Calculated properties

Tl2HgZrCl6 in R3 by r2SCAN+rVV10 -> average Tl Bader charge 0.77 e, average Hg Bader charge 0.05 e, average Zr Bader charge 2.45 e, average Cl Bader charge -0.67 e
Ga2GeBr8 in C2/m, no. 12 by r2SCAN+rVV10 -> 4p orbital population per Br atom (occupied states) 5.3, VBM-referenced center of mass of the occupied Br 4p partial DOS -2.00 eV
Fe2PdPt3 in Fddd, no. 70 by r²SCAN -> (ρλ)_max (worst transport axis) 16.0 ×10⁻¹⁶ Ω m², degree of transport spin polarisation 61 %
MnPd3Cu4 in Immm, no. 71 by r²SCAN -> G 57.6 GPa, elastic modulus 154 GPa, Poisson's ratio σ 0.34, calculated density 9.87 g/cc, bulk modulus B 161 GPa, elastic anisotropy index Aᵁ 1.0
BaCuO2 in Cmcm, no. 63 by r²SCAN -> electron DOS mass mde 6.4 m_0, electron effective density of states (Nc) at 300 K 4.1e+20 cm^-3, energy difference from the first conduction band to the next with the same spin 0.33 eV, effective mass of holes 12 m_0, mh* (DOS) 19 m_0, effective valence band density of states (300 K) 2.1e+21 cm^-3
Eu2GeI6 in P-31m by r2SCAN+rVV10 shifted to the HSE06 gap -> refractive index for 589 nm light polarised normal to the c axis 2.18, index of refraction for c-polarized light (589 nm) 2.09
Y2Ga2Ge in C2/m, no. 12 by r²SCAN -> interband imaginary permittivity ε″ at 0.5 eV 57, interband imaginary permittivity ε″ at 0.75 eV 32, interband imaginary permittivity ε″ at 1 eV 23, interband imaginary permittivity ε″ at 1.25 eV 20, interband imaginary permittivity ε″ at 1.5 eV 17, interband imaginary permittivity ε″ at 2 eV 18
YIrZn4 in F-43m, no. 216 by r²SCAN -> electron DOS mass mde 3.5 m_0, electron effective density of states (Nc) at 300 K 1.6e+20 cm^-3, energy distance from the lowest conduction band to the next 0.36 eV, effective mass of holes 0.18 m_0, mh* (DOS) 0.63 m_0, effective valence band density of states (300 K) 1.2e+19 cm^-3
Ba2Ag3Au in Fmmm by r²SCAN -> bulk modulus B0 40 GPa
CaLa2InO in P4/mmm, no. 123 by r2SCAN+rVV10 -> 5p orbital population per In atom (occupied states) 2.6, band center ε_5p − EF of occupied In states -1.45 eV, 2p orbital population per O atom (occupied states) 4.9, band center ε_2p − EF of occupied O states -5.57 eV
Sc3AuC in I4/mcm, no. 140 by r²SCAN -> calculated density 6.40 g/cc
C32H20Cu2Mo4N4O17 in P-1, no. 2 by HSE -> calculated minimum vertical gap between the valence and conduction bands 3.32 eV